r2SCAN predicts that Ti2CuB2 [Cmmm, no. 65] has a maximum ρλ over the transport axes of 19.4 ×10⁻¹⁶ Ω m².
r2SCAN predicts that CaScIn [P63/mmc, no. 194] has a maximum ρλ over the transport axes of 78.3 ×10⁻¹⁶ Ω m².
r2SCAN predicts that V2CoIr [P4/mmm, no. 123] has a maximum ρλ over the transport axes of 13.7 ×10⁻¹⁶ Ω m².
r²SCAN+rVV10 gives Sn4Sb3 [R-3m, no. 166] a maximum ρλ over the transport axes of 25.9 ×10⁻¹⁶ Ω m².
r2SCAN gives La3Ag3Al [C2/m] a maximum ρλ over the transport axes of 34.4 ×10⁻¹⁶ Ω m² and a current spin polarisation P of 1 %.
r2SCAN gives Y3Ni4Zn2 [Amm2, no. 38] a maximum ρλ over the transport axes of 16.3 ×10⁻¹⁶ Ω m².
r2SCAN predicts that LaNiPtGa2 [P4/nmm, no. 129] has a maximum ρλ over the transport axes of 32.3 ×10⁻¹⁶ Ω m².
r²SCAN+rVV10 predicts that Cu2HgSnTe4 [I-42m] has a maximum ρλ over the transport axes of 925 ×10⁻¹⁶ Ω m².
r2SCAN gives Cu8Ga2Al [C2/m] a maximum ρλ over the transport axes of 9.69 ×10⁻¹⁶ Ω m².
r2SCAN predicts that Y3PdPt8 [R3m] has a maximum ρλ over the transport axes of 15.1 ×10⁻¹⁶ Ω m².
r2SCAN predicts that La2Pt4Ge3Bi [P-4m2] has a maximum ρλ over the transport axes of 21.0 ×10⁻¹⁶ Ω m².
r2SCAN predicts that Au5SnGe [P4/mmm] has a maximum ρλ over the transport axes of 16.7 ×10⁻¹⁶ Ω m².
r2SCAN predicts that Hf3CuC [Cmcm] has a maximum ρλ over the transport axes of 31.7 ×10⁻¹⁶ Ω m².
r²SCAN+rVV10 gives BaPtBiSb [Cmcm] a maximum ρλ over the transport axes of 53.2 ×10⁻¹⁶ Ω m².
r2SCAN gives FePt6Al [P4/mmm, no. 123] a maximum ρλ over the transport axes of 12.2 ×10⁻¹⁶ Ω m².
r2SCAN predicts that PbTc2O6 [R-3m, no. 166] has a maximum ρλ over the transport axes of 297 ×10⁻¹⁶ Ω m².
r2SCAN gives La3Cu3Ag [C2/m, no. 12] a maximum ρλ over the transport axes of 29.9 ×10⁻¹⁶ Ω m².
r2SCAN predicts that Ta3VMo [C2/m, no. 12] has a maximum ρλ over the transport axes of 16.1 ×10⁻¹⁶ Ω m².
r2SCAN predicts that CaCu8As4 [I4/m, no. 87] has a maximum ρλ over the transport axes of 36.2 ×10⁻¹⁶ Ω m².
r2SCAN predicts that tantalum diphosphide [C2/m, no. 12] has a maximum ρλ over the transport axes of 237 ×10⁻¹⁶ Ω m².
r²SCAN+rVV10 gives Sn6TeSe2S3 [C2/m, no. 12] a maximum ρλ over the transport axes of 480 ×10⁻¹⁶ Ω m².
r2SCAN predicts that Mg6Ir11B6 [Pmmm] has a maximum ρλ over the transport axes of 42.8 ×10⁻¹⁶ Ω m².
r2SCAN gives PdSb2O4 [P4/ncc] a maximum ρλ over the transport axes of 178 ×10⁻¹⁶ Ω m².
r2SCAN gives CoNi [Cm, no. 8] a maximum ρλ over the transport axes of 9.44 ×10⁻¹⁶ Ω m² and a current spin polarisation P of 67 %.